First-principles data

Sc2Zr4N3 (P42/mnm) was studied in r2SCAN, where its shear modulus equals 96 GPa and its Young's modulus equals 240 GPa.
Within r²SCAN+rVV10, Sr2HgZn2(PO4)2(TeO3)2 (P21/c) is found to have a shear modulus of 28 GPa and a Young's modulus of 74 GPa.
olivine-type NaGdGeO₄ was studied in r²SCAN+rVV10, where its shear modulus equals 44 GPa and its Young's modulus equals 113 GPa.
MgV₃O₇ (Pnma) was studied in r²SCAN+U, where its shear modulus equals 40 GPa and its Young's modulus equals 104 GPa.
Within r2SCAN, Ti₆ZnGa (P6̄m2) is found to have a shear modulus of 53 GPa and a Young's modulus of 136 GPa.
L12 FeNi₃ (Pm3̄m) was studied in r2SCAN, where its shear modulus equals 105 GPa and its Young's modulus equals 270 GPa.
Ta₄Ni₃ (P6/mmm) was studied in r2SCAN, where its shear modulus equals 128 GPa and its Young's modulus equals 324 GPa.
Within r²SCAN+rVV10, ReAl₃₁Sb₈As₂₄ (R3m) is found to have a shear modulus of 40 GPa and a Young's modulus of 101 GPa.
Within r²SCAN+rVV10, Sc5S6 (C2/m) is found to have a shear modulus of 62 GPa and a Young's modulus of 151 GPa.
Hf₂₄GaGe₁₅ (Imm2) was studied in r2SCAN, where its shear modulus equals 91 GPa and its Young's modulus equals 225 GPa.
ZrBe2 (P6/mmm) was studied in r2SCAN, where its shear modulus equals 101 GPa and its Young's modulus equals 237 GPa.
Within r2SCAN, NbAs₂ (C2/m) is found to have a shear modulus of 98 GPa and a Young's modulus of 236 GPa.
Within r2SCAN, GePN3 (P21) is found to have a shear modulus of 95 GPa and a Young's modulus of 225 GPa.
Within r2SCAN, Zr₂BN (Cmcm) is found to have a shear modulus of 130 GPa and a Young's modulus of 322 GPa.
LaRe₂Si₂ (Imma) was studied in r2SCAN, where its shear modulus equals 103 GPa and its Young's modulus equals 252 GPa.
CuBC₄N₄ (P4̄3m) was studied in r2SCAN, where its shear modulus equals 7 GPa and its Young's modulus equals 21 GPa.
Rb₂S₃ (Cmc2₁) was studied in r²SCAN+rVV10, where its shear modulus equals 10 GPa and its Young's modulus equals 25 GPa.
MnAl₂Si (P4₂nm) was studied in r2SCAN, where its shear modulus equals 52 GPa and its Young's modulus equals 137 GPa.
Within r2SCAN, ThScGe₄ (Amm2) is found to have a shear modulus of 58 GPa and a Young's modulus of 144 GPa.
Within r2SCAN, Mn₂Pt₅Ge (Cmmm) is found to have a shear modulus of 74 GPa and a Young's modulus of 197 GPa.
Within r²SCAN+rVV10, GdFeO3-type YVO₃ is found to have a shear modulus of 93 GPa and a Young's modulus of 242 GPa.
Within r²SCAN+D4, AuGeTe (Pmn21) is found to have a shear modulus of 14 GPa and a Young's modulus of 38 GPa.
KSbO₂ (C2/c) was studied in r2SCAN, where its shear modulus equals 18 GPa and its Young's modulus equals 46 GPa.
Within r²SCAN+U, Ni18MnO20 (I4/mmm) is found to have a shear modulus of 102 GPa and a Young's modulus of 262 GPa.
Within LDA, CuGeSiP₃ (Cm) is found to have a shear modulus of 56 GPa and a Young's modulus of 141 GPa.
chalcopyrite CuAlTe₂ was studied in r²SCAN+rVV10, where its shear modulus equals 27 GPa and its Young's modulus equals 70 GPa.
epsilon-CoSi was studied in PBEsol, where its shear modulus equals 128 GPa and its Young's modulus equals 326 GPa.
Within r²SCAN+rVV10, CdBeS₂ (Pna2₁) is found to have a shear modulus of 34 GPa and a Young's modulus of 89 GPa.
Within r2SCAN, LiPd₆Te (I4/mmm) is found to have a shear modulus of 39 GPa and a Young's modulus of 108 GPa.
CrIr7 (Fm-3m) was studied in r2SCAN, where its shear modulus equals 229 GPa and its Young's modulus equals 563 GPa.
Within r2SCAN, SmCuAl₃ (I4mm) is found to have a shear modulus of 58 GPa and a Young's modulus of 144 GPa.
Within r²SCAN+rVV10, Hf₂TiO₆ (P2₁/c) is found to have a shear modulus of 87 GPa and a Young's modulus of 214 GPa.